Task: estimate the TPSS result for the (001) surface of Cd3SSe2 (Immm) (film thickness 11.8 Å) (remark: doubtful: it includes the strain energy of another functional's geometry).
Answer: surface energy per unit area 0.45 J m⁻²

Task: estimate the r2SCAN result for the (10-10) surface of 4H-zinc monosulfide (film thickness 13.3 Å) (remark: doubtful: it includes the strain energy of another functional's geometry).
Answer: surface energy per unit area 0.63 J m⁻²

Q: What does PET-MAD-S 1.6 (machine-learned potential) give for the (110) surface of Ba2PtH6 (Cmce) (film thickness 10.9 Å)?
A: The surface energy per unit area is 0.58 J m⁻².

Q: What does r2SCAN give for the (010) surface of Ta2NbTe6 (C2/m) (film thickness 7.2 Å) (remark: doubtful: it includes the strain energy of another functional's geometry)?
A: The surface energy per unit area is 0.53 J m⁻².

In the lab, Pb (Fm-3m) shows a mean surface energy of 0.56 J/m² (generally measured just below the melting point).
Task: estimate the r2SCAN result for the (0001) surface of hcp elemental lead (film thickness 11.7 Å) (remark: doubtful: it includes the strain energy of another functional's geometry).
Answer: surface energy per unit area 0.23 J m⁻²

Q: What does SevenNet-l3i5 (machine-learned potential) give for the (010) surface of Ge2N2O (Cmc21) (film thickness 8.8 Å)?
A: The surface energy per unit area is 1.58 J m⁻².

Task: estimate the SevenNet-l3i5 (machine-learned potential) result for the (100) surface of MnP-type chromium(III) phosphide (Pnma) (film thickness 8.0 Å).
Answer: surface energy per unit area 2.48 J m⁻²

Q: What does PBE give for the (11-20) surface of BiPd (P63/mmc) (film thickness 13.0 Å)?
A: The surface energy per unit area is 0.66 J m⁻².

In experiments on TaC (phase not stated), the mean surface energy is 1.29 J/m² (1373 K).
Task: estimate the PBEsol result for the (11-20) surface of tantalum(IV) carbide (TaC) (P63/mmc) (film thickness 7.4 Å) (remark: doubtful: it includes the strain energy of another functional's geometry).
Answer: surface energy per unit area 2.64 J m⁻²

Q: What does PBE give for the (001) surface of SrHfO3 (Pnma) (11.5 Å film) (remark: doubtful: it includes the strain energy of another functional's geometry)?
A: The surface energy per unit area is 1.24 J m⁻².

Task: estimate the PBEsol result for the (11-20) surface of Li2CdZnP2 (R3m) (film thickness 8.4 Å) (remark: doubtful: it includes the strain energy of another functional's geometry).
Answer: surface energy per unit area 0.62 J m⁻²

Q: What does r2SCAN give for the (110) surface of LaIrP (I41md) (film thickness 4.4 Å) (remark: doubtful: it includes the strain energy of another functional's geometry)?
A: The surface energy per unit area is 1.13 J m⁻².

When SiO2 (amorphous) is measured, the mean surface energy is 0.259 J/m² (296 K, surface in air, HF solution calorimetry).
Task: estimate the LDA result for the (001) surface of low cristobalite (silicon(IV) oxide) (film thickness 8.6 Å).
Answer: surface energy per unit area 2.29 J m⁻²

Task: estimate the PBEsol result for the (10-10) surface of MgZnSe2 (R-3m) (film thickness 6.6 Å).
Answer: surface energy per unit area 0.52 J m⁻²

As measured, ZnSe (F-43m) has a surface energy of 0.6 J/m² ((110) face, fracture energy, fracture experiments).
Task: estimate the rev-vdW-DF2 result for the (10-10) surface of wurtzite ZnSe (P63mc) (13.8 Å film) (remark: doubtful: it includes the strain energy of another functional's geometry).
Answer: surface energy per unit area 0.44 J m⁻²

Q: What does LDA give for the (100) surface of Y2Sc2InN5 (C2/m) (film thickness 9.5 Å) (remark: doubtful: it includes the strain energy of another functional's geometry)?
A: The surface energy per unit area is 3.22 J m⁻².

Task: estimate the PBEsol result for the (10-10) surface of wurtzite mercury(II) selenide (film thickness 15.1 Å).
Answer: surface energy per unit area 0.17 J m⁻²

Task: estimate the PET-OMat-S (machine-learned potential) result for the (010) surface of PtNiGe2 (Pmc21) (film thickness 6.1 Å).
Answer: surface energy per unit area 1.44 J m⁻²

Task: estimate the MACE-MPA-0 (machine-learned potential) result for the (11-20) surface of Cu2InAlO4 (P-3m1) (6.1 Å film).
Answer: surface energy per unit area 0.64 J m⁻²

Experimentally, SiC (hexagonal, P63mc) has a mean surface energy of 3 J/m².
Q: What does PBE give for the (10-10) surface of carborundum (SiC) (P63/mmc) (film thickness 12.5 Å)?
A: The surface energy per unit area is 2.97 J m⁻².

Q: What does WC give for the (010) surface of Ga3Al2P4As (Cm) (film thickness 5.8 Å) (remark: doubtful: it includes the strain energy of another functional's geometry)?
A: The surface energy per unit area is 0.92 J m⁻².

Task: estimate the MACE-MPA-0 (machine-learned potential) result for the (110) surface of Heusler Ni2MnSn (Fm-3m) (film thickness 8.6 Å).
Answer: surface energy per unit area 1.28 J m⁻²

Task: estimate the PET-OMAD-S (machine-learned potential) result for the (11-20) surface of InGaPAs (P3m1) (film thickness 6.2 Å).
Answer: surface energy per unit area 0.62 J m⁻²

Task: estimate the PET-MAD-S 1.6 (machine-learned potential) result for the (11-20) surface of Li2Pt (P6/mmm) (film thickness 6.3 Å).
Answer: surface energy per unit area 1.01 J m⁻²